At the SCAN level, rhombohedral ordered CoSe0.75S1.25 in #146 (remark: doubtful: it includes the strain energy of another functional's geometry) shows an excess enthalpy over a mechanical mixture of Pa-3 CoS2 and Pa-3 CoSe2 of 107.2 meV per atom.